With DFT (r2SCAN), we obtain for beta-Fe₂O(PO₄) a distance between the nearest phosphorus and oxygen atoms of 1.53 angstrom and a distance between the nearest iron and oxygen atoms of 2.06 angstrom. Calculations on F vacancy in Sn5(BF4)F9 (space group P21/c) (site 4e at 0.12 0.02 0.5) with r2SCAN+rVV10 with HSE06 band edges (remark: further charges may be stable) yield a no. of unpaired e⁻ (charge +1) of 0.00, a no. of unpaired e⁻ (charge 0) of 1 and a no. of unpaired e⁻ (charge -1) of 0.00. With r2SCAN with HSE06 band edges, we obtain for Mg vacancy in wurtzite-derived Mg2SbN3 (space group Cmc21) (remark: further charges may be stable) a ZPL energy for electron capture by the +2 charge state of 1.57 eV, a relaxation energy for electron capture in charge state +2 of 1.15 eV, an average vibrational quantum for electron capture by a centre of charge +2 of 36 meV, a lower limit on the Huang–Rhys factor for electron capture by a center of charge +2 of 32.0 and a classical NMP barrier (e⁻ capture, initial charge state +2) of 0.04 eV. Calculations on MgHf₂O₅ (001) (space group No. 63) (outermost layer MgO, subsurface O, from the bulk band edges) with DFT (r2SCAN) yield an ionization potential (IP) of 5.94 eV. With r2SCAN with HSE06 band edges, we obtain for interstitial rhodium (Rhᵢ) in RhSbS₃ (space group No. 62) (remark: further charges may be stable) a (+3/+2) charge transition level above the VBM of 0.41 eV, a (+3/+2) charge transition level below the CBM of 0.83 eV, a (+2/0) charge transition level above the VBM of 0.59 eV, a (+2/0) charge transition level below the CBM of 0.66 eV, a (0/−1) charge transition level above the VBM of 0.69 eV and a (0/−1) charge transition level below the CBM of 0.56 eV. With hybrid DFT (HSE06), we obtain for a germanium vacancy (V_Ge) in rutile germanium(IV) oxide (remark: v_Ge(0) can rearrange into a lower defect; the host may rearrange around v_Ge(0); v_Ge can rearrange into a lower defect; shallow levels aren't counted) a highest stable charge state q_max of 0 e. With r2SCAN+rVV10 with HSE06 band edges, we obtain for substitutional bromine on the sulfur site (Br_S) in AuPS₄ (space group No. 2) (2i, frac. coords. 0.33 0.97 0.83, growth conditions minimizing the defect's E_form) a defect formation energy with EF halfway between the VBM and CBM of 1.51 eV. With DFT (r2SCAN), we obtain for the (111) surface of ScZr3N (space group Pm-3m) (ending in half a plane of N over ScZr3) an average surface stress (fxx + fyy)/2 (positive in tension) of -1.4 N/m.